Simulation summary

| compound | space group | system | method | remark | surface energy [J/m²] | measured |
|---|---|---|---|---|---|---|
| ordered In0.5Ga0.5N | R-3m | (10-10) surface, 5.5 Å thin film | DFT (PBE) | - | 0.96 | - |
| Re | P63/mmc | (10-11) surface, 8.7 Å film | EAM (force field) | - | 2.54 | - |
| In3PAsSb | Imm2 | (100) surface, 4.4 Å thin film | DFT (PBE) | doubtful: it includes the strain energy of another functional's geometry | 0.35 | - |
| t-ZrO2 | - | (100) surface, 5.3 Å thin film | DFT (PBEsol) | doubtful: it includes the strain energy of another functional's geometry | 1.80 | ZrO2 (tetragonal, P42/nmc): mean surface energy = 0.9 J/m² (powder, nanostructure, surface enthalpy, nanocrystalline, area from XRD crystallite size, oxide melt solution calorimetry) |
| ordered ZnSe0.5Te0.5 | P3m1 | (11-20) surface, 4.1 Å thin film | DFT (PBEsol) | - | 0.26 | - |
| SnGe2STe2 | Cm | (010) surface, 4.2 Å thin film | PET-MAD-S 1.6 (machine-learned potential) | - | 0.22 | - |
| ordered Cd0.5Hg0.5Te | R3m | (11-20) surface, 9.4 Å thin film | PET-MAD-S 1.6+D3(BJ) (machine-learned potential) | - | 0.34 | - |
| Na2LiGa3S3Se3 | P31m | (10-10) surface, 5.6 Å film | PBE+D3(BJ) | doubtful: it includes the strain energy of another functional's geometry | 0.41 | - |
| Hf5NbC6 | C2/m | (010) surface, 9.8 Å film | PW91 | doubtful: it includes the strain energy of another functional's geometry | 3.57 | - |
| marcasite-type RuP2 | - | (100) surface, 5.1 Å thin film | PBE+D2 | doubtful: it includes the strain energy of another functional's geometry | 2.82 | - |
| PdSe2 | Pa-3 | (010) surface, 12.5 Å thin film | DFT (PBEsol) | - | 0.35 | - |
| rutile SnO2 | P42/mnm | (001) surface, 8.1 Å film | optB86b-vdW | doubtful: it includes the strain energy of another functional's geometry | 2.24 | - |
| Rb2Pd3Se4 | Fddd | (010) surface, 5.5 Å thin film | PET-OMAD-S (machine-learned potential) | - | 0.66 | - |
| chalcopyrite AgGaS2 | I-42d | (110) surface, 4.0 Å film | DFT (PBEsol) | - | 0.37 | - |
| ZrSnSe4 | Imma | (110) surface, 10.9 Å film | RPBE | doubtful: it includes the strain energy of another functional's geometry | 0.16 | - |
| HfCoNiSi2 | I-4m2 | (100) surface, 3.7 Å film | DFT (PBE) | - | 2.08 | - |
| zircon-type YVO4 | - | (110) surface, 5.0 Å thin film | PET-OMAD-S (machine-learned potential) | - | 0.77 | - |
| FeCoNi | I4mm | (100) surface, 6.1 Å thin film | MEAM (force field) | - | 2.16 | - |
| monoclinic GaAlO3 | C2/m | (100) surface, 17.3 Å thin film | RPBE | doubtful: it includes the strain energy of another functional's geometry | 0.57 | - |
| BaNi2P2 | I4/mmm | (100) surface, 7.9 Å thin film | vdW-DF-C09 | - | 1.27 | - |
| MgYAg | P-62m | (10-10) surface, 6.5 Å thin film | DFT (r2SCAN) | - | 1.21 | - |
| Ga5As3Sb2 | Cm | (010) surface, 6.3 Å film | SCAN | doubtful: it includes the strain energy of another functional's geometry | 0.66 | - |
| TaNb2N3 | Amm2 | (010) surface, 7.4 Å thin film | DFT (r2SCAN) | - | 3.27 | - |
| CuSn4 | Ccce | (110) surface, 5.7 Å film | DFT (PBE) | - | 0.34 | - |